| formula | case | functional | remark | apparent carrier concentration from the magnitude of the mean Hall coefficient at 295 K [×10²² cm⁻³] | Hall mobility per nanometre of carrier mean free path (T = 295 K) [cm² V⁻¹ s⁻¹] |
|---|---|---|---|---|---|
| pyrite-type CuTe2 | geometry optimized at the r²SCAN level | r²SCAN + Boltzmann transport with a constant mean free path | this method missed its lab check; the bands' parts of the mean Hall coefficient nearly cancel, so unequal scattering could change even its sign | 5.73 | 0.542 |